Calculated properties

compound, space group, system, method, ΔE_f [eV]
SbTeBr, C2/m, "neutral bromine-site vacancy, relative to the pure elements, supercell of 36 atoms", PET-MAD-S 1.6+D3(BJ) (machine-learned potential), 2.05